| Compound | Space group | Case | Functional | Remark | Result |
|---|---|---|---|---|---|
| wurtzite BeO | - | Ga substitutional on Be (GaBe), charge state +1, free-carrier scattering neglected, directionally averaged | PBEsol (partly with r2SCAN force constants) + T-matrix and Boltzmann transport | the same calculation in r2SCAN missed its lab check on dopants that give free carriers; the defect's scattering is probably a little low | lattice thermal conductivity at 300 K (1e17 defects/cm³) 370 W/(m K); lattice thermal conductivity at 300 K (1e18 defects/cm³) 364 W/(m K); lattice thermal conductivity at 300 K (1e19 defects/cm³) 322 W/(m K); lattice thermal conductivity at 300 K (1e20 defects/cm³) 181 W/(m K); lattice thermal conductivity at 300 K (1e21 defects/cm³) 51.3 W/(m K) |
| 4H-SiC | P63mc, No. 186 | Li interstitial (Li_i), 4H polytype, +1 charge state, defect concentration 1×10²⁰ cm⁻³, free-carrier scattering neglected, directionally averaged | HSE06 (partly with r2SCAN force constants) + T-matrix and Boltzmann transport | the same calculation in r2SCAN missed its lab check on dopants that give free carriers; the defect's scattering is probably a little low | lattice thermal conductivity at 300 K (with only the defect's force-constant change, as if it had no mass) 388 W/(m K) |
| diamond (C) | - | substitutional Al impurity (AlC), q = -1, no scattering by free electrons or holes | r2SCAN + T-matrix and Boltzmann transport | this method missed its lab check on dopants that give free carriers | lattice thermal conductivity at 300 K (1e17 defects/cm³) 2330 W/(m K); lattice thermal conductivity at 300 K (1e18 defects/cm³) 2200 W/(m K); lattice thermal conductivity at 300 K (1e19 defects/cm³) 1620 W/(m K); lattice thermal conductivity at 300 K (1e20 defects/cm³) 775 W/(m K); lattice thermal conductivity at 300 K (1e21 defects/cm³) 308 W/(m K) |
| zinc-blende BAs | - | P substitutional on As (PAs), neutral charge state, defect density 1×10²⁰ cm⁻³ | r2SCAN + T-matrix and Boltzmann transport | this method missed its lab check | lattice thermal conductivity at 300 K (with only the defect's mass change) 267 W/(m K); lattice thermal conductivity at 300 K (with only the defect's force-constant change) 973 W/(m K) |
| MgO | Fm-3m | interstitial F, charge -1, no free-carrier scattering, 1e20 defects/cm³ | r2SCAN + T-matrix and Boltzmann transport | this method missed its lab check on dopants that give free carriers; the defect's scattering is probably a little low; may not be converged in the phonon mesh | lattice thermal conductivity at 300 K (free paths limited by boundaries to 20 nm) 15.1 W/(m K); lattice thermal conductivity at 300 K (free paths limited by boundaries to 100 nm) 22.3 W/(m K); lattice thermal conductivity at 300 K (free paths limited by boundaries to 1000 nm) 28.3 W/(m K) |
| ZnInGaO4 | R3m, No. 160 | Fe substitutional on Ga (FeGa), ordered structural model, uncharged, 5 unpaired electrons per defect, orientation-averaged | HSE06 (partly with r2SCAN force constants) + T-matrix and Boltzmann transport | the same calculation in r2SCAN missed its lab check; leaves out scattering by the defect's spin or reorientation; the real, disordered material conducts heat much less well | lattice thermal conductivity at 300 K (1e17 defects/cm³) 25.4 W/(m K); lattice thermal conductivity at 300 K (1e18 defects/cm³) 25.4 W/(m K); lattice thermal conductivity at 300 K (1e19 defects/cm³) 25.4 W/(m K); lattice thermal conductivity at 300 K (1e20 defects/cm³) 25.2 W/(m K); lattice thermal conductivity at 300 K (1e21 defects/cm³) 23.9 W/(m K) |
| rutile SnO2 | P42/mnm | Au on Sn's site, charge +1, no free-carrier scattering, averaged over directions | r2SCAN + T-matrix and Boltzmann transport | this method missed its lab check on dopants that give free carriers; the defect's scattering is probably a little low | lattice thermal conductivity at 300 K (1e17 defects/cm³) 47.1 W/(m K); lattice thermal conductivity at 300 K (1e18 defects/cm³) 47.0 W/(m K); lattice thermal conductivity at 300 K (1e19 defects/cm³) 46.2 W/(m K); lattice thermal conductivity at 300 K (1e20 defects/cm³) 39.6 W/(m K); lattice thermal conductivity at 300 K (1e21 defects/cm³) 21.5 W/(m K) |
| β-Si3N4 | P63/m, No. 176 | Nb substitutional on Si (NbSi), charge state +1, free-carrier scattering neglected, directionally averaged | HSE06 (partly with r2SCAN force constants) + T-matrix and Boltzmann transport | the same calculation in r2SCAN missed its lab check on dopants that give free carriers; the defect's scattering is probably a little low; may not be converged in the phonon mesh; rough, as it's largely extrapolated to long waves; this method makes the pure crystal's conductivity far too high | lattice thermal conductivity at 300 K (1e21 defects/cm³) 27.0 W/(m K) |